Computed values

Crystal & Symmetry & System & Theory & Remark & Result \\
\hline
amorphous Ga2O3 & - & O atom (bonded to 3 Ga; 3.58 Å from the defect) at interstitial H (charge -1; as a hydroxyl; nearest metals Ga at 2.5 Å, Ga at 2.6 Å, Ga at 2.9 Å, Ga at 3.2 Å and Ga at 3.2 Å) & DFT-r2SCAN & such values missed their lab check; a learned potential made the glass; it may ionize in a larger cell; metals trap two of the electrons & electric quadrupole coupling constant C_Q of the O-17 nucleus 3.97 MHz; EFG asymmetry parameter η 0.62 \\
atomic fluorine incorporated interstitially just below the (10$\bar{1}$1)-oriented Ru surface & - & energetically most favourable site 2.15–4.3 Å into the slab, at 1.5 F atoms per square nanometre & RPBE on rescaled rev-vdW-DF2 geometries & the same calculation in rev-vdW-DF2 missed its lab check on pure metals; metastable, as a structure with a displaced host atom lies lower & E$_{abs}$ of F (gas ref. HF − 0.5 H$_2$, exothermic negative) 5.98 eV; energy relative to adsorbed F 6.26 eV \\
the second transition state in the aqueous cleavage of the Si-N bond of Si(NH2)3-NH2 (a cluster model of silicon nitride) by HF2⁻ with NH4⁺ & - & 3 further explicit waters, etchant at 1 mol/L, its parts already together, associative path; at this point: H transfer & ωB97M-V/SMD//B3LYP-D4 & - & Si-N Wiberg bond order (bond to the leaving group) 0.76; IAO charge q(N) of the leaving atom -1.01 e \\
Si(100)-(2×1), with one F on each dimer atom & - & N atom (bonded to 2 C and Zr; one of 2 alike) of intact adsorbed ZrCp(NMe2)3, coverage 0.85 per nm² & PBEsol ΔSCF on r2SCAN+rVV10 geometries & its lab check passed, but had no case like this; at best metastable, as a reacted form is lower & BE(N 1s) relative to E$_{vac}$ of the surface prior to adsorption (single-line experimental calibration) 403.61 eV \\
tetragonal STO & - & Mo$_\text{Ti}$, total spin moment of 1 μB in the +1 charge state and 2 μB in the 0 charge state & DFT-r2SCAN & depends on the cell's size; may include a distortion of the host itself & mass-weighted atomic displacement between the relaxed +1 and 0 charge states 1.81 amu^½ Å; largest atomic displacement between the +1 and 0 charge states 0.10 Å \\
AlN (aluminum nitride) & - & P$_\text{Al}$, M$_{tot}$ = 1 μ_B at q = +1, M$_{tot}$ = 0 μ_B at q = 0, metastable state at q = 0 & r2SCAN + one-dimensional multiphonon theory with HSE06 coupling & one charge is never the lowest (negative U); the carrier changes its orbital on the way; one vibration describes it poorly; from an extrapolated curve; depends on where the coupling is taken; such values missed their lab check badly, and real capture can be far faster & direct non-radiative multiphonon capture cross-section for holes at 300 K, defect initially in charge state 0 3.8e-19 cm² \\
cubic RuTi & Pm$\bar{3}$m, no. 221 & Pd$_\text{Ti}$ & DFT-r2SCAN & - & net Bader charge of palladium -0.64 e; local magnetic moment on Pd 0 μ_B; trace of the relaxation volume tensor 0.3 Å³; shortest Pd-Ru interatomic distance 2.75 Å; shortest Pd-Ti interatomic distance 2.95 Å \\
In-Ga-Zn oxide (amorphous, 2:1:1 metal atomic ratio) & - & O atom (bonded to 1 In, 1 Ga and 1 Zn; to 2 In, 1 Ga and 1 Zn without the defect; 3.42 Å from the defect) at an O vacancy with one H 3.7 Å away (charge -1; as H on metal; the missing O was bonded to 1 In, 1 Ga and 1 Zn; the metals nearest to the vacant site are In at 2.2 Å, In at 2.6 Å, Ga at 3.3 Å, Zn at 3.6 Å and Ga at 3.8 Å) & DFT-r2SCAN & not checked against measurements; a learned potential made the glass; it may ionize in a larger cell; metals trap two of the electrons, and in HSE06 such forms are almost never as stable as charge +1; includes a lasting rearrangement of the glass; without the cell's charged background, about 0.2 eV higher per unit of positive charge; with the core hole its sign may differ & initial-state O 1s binding energy relative to the average for oxygen in the defect-free film -0.77 eV; initial-state contribution to the O 1s binding energy shift, referenced to the same atom with no defect present -0.54 eV \\
hexagonal BeO (beryllium oxide) & P6$_3$mc, no. 186 & wurtzite-type, stretched along [0001] with transverse and shear stresses relaxed to zero & RPBE & - & true tensile stress at 10% strain 25.5 GPa; true tensile stress at 12.5% strain 15.6 GPa \\
gaseous RuCl2(NH2) & - & name: amidodichlororuthenium & G0W0@ωB97X-D3(BJ)//ωB97X-D3(BJ) & not checked against measurements & electron binding energy of occupied level 1, numbered downward from the highest with degenerate levels taken together 8.8 eV; electron binding energy of occupied level 2, numbered downward from the highest with degenerate levels taken together 9.1 eV; electron binding energy of occupied level 3, numbered downward from the highest with degenerate levels taken together 9.5 eV; electron binding energy of occupied level 4, numbered downward from the highest with degenerate levels taken together 9.8 eV; electron binding energy of occupied level 5, numbered downward from the highest with degenerate levels taken together 11.0 eV; electron binding energy of occupied level 6, numbered downward from the highest with degenerate levels taken together 11.8 eV \\
reaction TiCpCl3* → TiCpCl2* + Cl* on Al-terminated Al3Ti(110) precovered with 5.0 C2H5 per nm² & - & slab area 1.4 × 10⁻¹⁴ cm² per cell & r2SCAN+rVV10//rev-vdW-DF2 & the same calculation in rev-vdW-DF2 missed its lab check on clean surfaces' barriers; the program warned about an electronic state; the layer rearranges into a higher form than its reference, and a lower one may exist & barrier height from the adsorbed reactant to the transition state 0.51 eV; energy of the activated complex relative to the reactant in the gas phase 0.01 eV \\
α-cristobalite SiO$_2$(101) with a single-silanol density of 4.9 nm⁻² & - & reaction O-H* + [Cu(iPr-amd)]2 → O-Cu2(iPr-amd)* + HiPr-amd (first ligand exchange; iPr-amd = N,N'-diisopropylacetamidinato), simulation box cross-sectional area: 1.63 nm2 & transition-state theory on r2SCAN+rVV10 & this method missed its lab check on barriers; the products lie above the transition state & base-10 logarithm of the forward reaction rate constant (s⁻¹) from the adsorbed complex at 100 °C 7.3; base-10 logarithm of the forward reaction rate constant (s⁻¹) from the adsorbed complex at 200 °C 8.3; base-10 logarithm of the forward reaction rate constant (s⁻¹) from the adsorbed complex at 300 °C 9.0; base-10 logarithm of the forward reaction rate constant (s⁻¹) from the adsorbed complex at 400 °C 9.5 \\